Simulation summary

Hf3Zr3CoAlIn (space group P-6)
functional: PBEsol+DMFT
calculated bandgap energy: 0.0 eV

InPS3 (space group Immm)
functional: HSEsol
calculated bandgap energy: 2.4 eV

TiMo3 (space group Fm-3m)
functional: HSE06
calculated bandgap energy: 0.0 eV

TiNi$_3$ (space group P6$_3$/mmc)
functional: PBEsol
calculated bandgap energy: 0.0 eV

NiTi (space group P21/m)
functional: PBEsol
calculated bandgap energy: 0.0 eV
lab value: band gap 0 eV (martensite, metallic, no gap)

Ir$_2$Zn$_2$B (space group P4/mbm)
functional: HSE06
calculated bandgap energy: 0.0 eV

Ga2SeS (space group P2/m), sheet, 1 layer
functional: HISS
calculated bandgap energy: 3.5 eV

CaPtGa2 (space group Cmcm), (001) surface, 10.4 Å film
functional: HSE06
calculated bandgap energy: 0.0 eV